Calculated properties

When P substituting for Se in Sb4SeTe5 (space group R3m) (1 in 4) is calculated with rev-vdW-DF2, the substitution energy is 1.00 eV. When Pb substituting for Ga (next to 1 P and 3 Sb) in InGa4P2Sb3 (space group Cm) (1 in 12) is calculated with MACE-MPA-0 (machine-learned potential), the substitution energy is 1.01 eV.